{"formula": "LuOBr", "case": "Te substituting for Br in a sheet, 25% Te", "xc": "optPBE-vdW", "remark": "doubtful", "E_vac − EF [eV]": 5.91}
{"formula": "TaAsTe (001)", "sg": "Immm", "case": "6.4 Å thick film", "xc": "MS0", "E_vac − EF [eV]": 4.74}
{"formula": "HfGeTe (100)", "sg": "P4/nmm", "case": "9.6 Å thick film", "xc": "rev-vdW-DF2", "E_vac − EF [eV]": 4.51}
{"formula": "Hf3Ti2C2N3 (010)", "sg": "Imm2", "case": "8.9 Å thick film", "xc": "PBEsol", "E_vac − EF [eV]": 2.96}
{"formula": "TiAgIn", "case": "(11-20)-cut slab, thickness ~9 Å, Mg replacing the outermost Ag atoms", "xc": "PBEsol", "E_vac − EF [eV]": 3.98}
{"formula": "MgZrAg (101)", "sg": "P4/nmm", "case": "12.6 Å thick film", "xc": "r2SCAN+SOC", "E_vac − EF [eV]": 3.42}
{"formula": "TiCrCl6", "case": "2D sheet", "xc": "LDA", "E_vac − EF [eV]": 5.15}
{"formula": "Sc6Ru5Sn (001)", "sg": "Immm", "case": "6.8 Å thick film", "xc": "r2SCAN", "E_vac − EF [eV]": 4.06}
{"formula": "Pd2Au3Sn2", "sg": "C2/m", "case": "(100) surface, 9.2 Å film", "xc": "vdW-DF3-opt2", "E_vac − EF [eV]": 4.85}
{"formula": "V6Au (10-10)", "sg": "R-3", "case": "16.1 Å thick film", "xc": "r2SCAN+D3(BJ)-ATM+SOC", "E_vac − EF [eV]": 4.31}
{"formula": "CdO", "case": "(10-10)-cut slab, thickness ~13 Å, Se replacing the outermost O atoms", "xc": "PBEsol", "E_vac − EF [eV]": 4.99}
{"formula": "SrPdP", "sg": "P63/mmc", "case": "(11-20) surface, 4.1 Å film", "xc": "BLYP", "E_vac − EF [eV]": 2.92}
{"formula": "WPt2Ni2 (110)", "sg": "C2/m", "case": "9.5 Å thick film", "xc": "HSEsol", "E_vac − EF [eV]": 5.16}
{"formula": "BaNi3 (11-20)", "sg": "R-3m", "case": "6.1 Å thick film", "xc": "r2SCAN", "E_vac − EF [eV]": 2.90}
{"formula": "Sc4AgZn (110)", "sg": "P4/mmm", "case": "4.6 Å thick film", "xc": "PBEsol", "E_vac − EF [eV]": 3.27}
{"formula": "Y2NiZn (110)", "sg": "P4/mmm", "case": "7.2 Å thick film", "xc": "PBEsol", "E_vac − EF [eV]": 3.40}
{"formula": "Ba4Sr3Ca2", "sg": "C2/m", "case": "(100) surface, 9.0 Å film", "xc": "r2SCAN", "E_vac − EF [eV]": 2.22}
{"formula": "Mn4CoAl5 (110)", "sg": "P4/mmm", "case": "3.9 Å thick film", "xc": "r2SCAN", "E_vac − EF [eV]": 4.47}
{"formula": "1T-NbTe2", "sg": "P-3m1", "case": "sheet, 2 layers", "xc": "r2SCAN", "E_vac − EF [eV]": 4.73}
{"formula": "TaNbC2 (100)", "sg": "P4/nmm", "case": "7.9 Å thick film", "xc": "HSE06", "E_vac − EF [eV]": 3.86}
{"formula": "MgB (11-20)", "sg": "R-3m", "case": "7.8 Å thick film", "xc": "HISS", "E_vac − EF [eV]": 4.00}
{"formula": "NbMo4 (100)", "sg": "I4/m", "case": "3.5 Å thick film", "xc": "SCAN+rVV10", "E_vac − EF [eV]": 4.35}
{"formula": "YAsO", "sg": "Imm2", "case": "(100) surface, 7.8 Å film", "xc": "LDA", "E_vac − EF [eV]": 3.37}
{"formula": "Nb3WMo6", "sg": "P21/m", "case": "(100) surface, 15.0 Å film", "xc": "optB88-vdW", "E_vac − EF [eV]": 3.91}